DFT results

Crystal & Space group & Method & Result \\
\hline
SnHfSiGeO7 & P1 & r2SCAN & density 5.874 g/cm³; mean distance to the nearest neighbour 1.765 Å; lattice constant a 4.751 Å; lattice constant b 5.593 Å; lattice constant c 5.629 Å; mean distance from Ge to its 4 nearest neighbours 1.752 Å \\
orthorhombic Au2CaSiS4 & #31 & r2SCAN & density 5.209 g/cm³; mean distance to the nearest neighbour 2.256 Å; lattice constant a 8.155 Å; lattice constant b 6.933 Å; lattice constant c 6.657 Å; mean distance from the Ca site to its 4 nearest neighbours 2.801 Å \\
GaIBr & C2/m & rVV10 & density 4.150 g/cm³; mean distance to the nearest neighbour 2.524 Å; lattice constant a 10.54 Å; lattice constant b 8.194 Å; lattice constant c 5.213 Å; β of the conventional cell 100.7 ° \\
cubic CaMg & #221 & r2SCAN & density 1.706 g/cm³; mean distance to the nearest neighbour 3.440 Å; lattice constant a 3.972 Å; mean distance from the Mg site to its 8 nearest neighbours 3.440 Å \\
tetragonal SrRuRhAs2 & #119 & PBEsol & density 7.574 g/cm³; mean distance to the nearest neighbour 2.597 Å; lattice constant a 4.069 Å; lattice constant c 11.69 Å; mean distance from the Sr site to its 16 nearest neighbours 3.429 Å \\
hexagonal ZnTi & #187 & r2SCAN & density 5.885 g/cm³; mean distance to the nearest neighbour 2.757 Å; lattice constant a 2.877 Å; lattice constant c 13.38 Å; mean distance from the Zn site to its 12 nearest neighbours 2.805 Å \\
monoclinic V2TiMoSi4 & #6 & r2SCAN & density 5.430 g/cm³; mean distance to the nearest neighbour 2.441 Å; lattice constant a 4.813 Å; lattice constant b 3.723 Å; lattice constant c 6.111 Å; β of the conventional cell 90.53 ° \\
tetragonal ordered Al0.5Ga0.5Te & #123 & r2SCAN & density 5.849 g/cm³; mean distance to the nearest neighbour 2.921 Å; mean distance from Ga to its 6 nearest neighbours 2.923 Å; mean distance from Al to its 6 nearest neighbours 2.923 Å \\